First-principles data

V_O–N complex near the m-HfO2(001)/a-SiO2 interface, z = 1.5 Å into m-HfO2, with z = 0 at interface 1 by HISS (remark: one site in one model; a metastable level in HSE06; the defect moves or rebonds away from this site; includes a wider rearrangement of the stack; the same calculation in HSE06 missed its lab check) => E_t − E_V (+4/+3, m-HfO2) 0.75 eV